Simulation summary

compound	symmetry	case	method	result
AlSb	F-43m	recoiling Al atom, bonded to 4 Sb, 144-atom cell at 0 K, kicked about 3° off [-1-1-1], 68° from pointing at a bonded neighbour, on a line that passes 2.3 Å from the Sb atom 4.6 Å ahead, one trajectory after a recoil of 24.8 eV	r2SCAN molecular dynamics	time of maximum potential energy 57.7 fs; distance of the primary knock-on atom (PKA) from its initial position when the potential energy is highest 6.51 angstrom; shortest Al-Al interatomic distance in the supercell during the trajectory 2.23 angstrom; minimum Al–Sb pair separation r_min attained in the simulation box 1.60 angstrom; shortest Sb-Sb interatomic distance in the supercell during the trajectory 2.80 angstrom
BN	F-43m	recoiling B atom, bonded to 4 N, 184-atom cell at 0 K, kicked about 3° off [111], 3° from pointing at a bonded neighbour, on a line that passes 0.1 Å from the N atom 1.6 Å ahead, one trajectory after a recoil of 39.1 eV	r2SCAN molecular dynamics	time of maximum potential energy 36.9 fs; distance of the primary knock-on atom (PKA) from its initial position when the potential energy is highest 0.67 angstrom; shortest B-B interatomic distance in the supercell during the trajectory 1.90 angstrom; minimum B–N pair separation r_min attained in the simulation box 0.86 angstrom; shortest N-N interatomic distance in the supercell during the trajectory 1.23 angstrom
Si₂N₂O	-	primary knock-on nitrogen atom, sinoite structure, axes c < b < a, bonded to 3 Si, 200-atom cell at 0 K, kicked about 3° off [010], 26° from pointing at a bonded neighbour, on a line that passes 0.6 Å from the N atom 2.8 Å ahead, one trajectory after a recoil of 27.1 eV	r2SCAN molecular dynamics	time of maximum potential energy 41.3 fs; distance of the primary knock-on atom (PKA) from its initial position when the potential energy is highest 2.65 angstrom; shortest N-N interatomic distance in the supercell during the trajectory 1.35 angstrom; minimum N–O pair separation r_min attained in the simulation box 2.15 angstrom; minimum N–Si pair separation r_min attained in the simulation box 1.19 angstrom; shortest O-O interatomic distance in the supercell during the trajectory 2.70 angstrom
ordered In₀.₅Ga₀.₅As	-	primary knock-on arsenic atom, CuAu-ordered zinc blende structure, bonded to 2 Ga and 2 In, 144-atom cell at 0 K, kicked about 3° off [1-11], 5° from pointing at a bonded neighbour, on a line that passes 0.2 Å from the Ga atom 2.5 Å ahead, one trajectory after a recoil of 9.95 eV	r2SCAN molecular dynamics	time of maximum potential energy 234.6 fs; distance of the primary knock-on atom (PKA) from its initial position when the potential energy is highest 0.29 angstrom; shortest As-As interatomic distance in the supercell during the trajectory 3.13 angstrom; minimum As–Ga pair separation r_min attained in the simulation box 1.78 angstrom; minimum As–In pair separation r_min attained in the simulation box 2.25 angstrom; shortest Ga-Ga interatomic distance in the supercell during the trajectory 2.60 angstrom